Compound  Symmetry  Case  Theory  Remark  Formation energy [eV]
Sr5InGe2  Fmmm  neutral Ge-on-In antisite, vs. pure elements, 32 atoms/cell  DFT-PBEsol  -  -0.45
Ti3Mo2Si3  Amm2  neutral Si vacancy defect (site 3 of 4), vs. pure elements, 32 atoms/cell  r²SCAN+SOC  doubtful: it includes the strain energy of another functional's geometry  3.64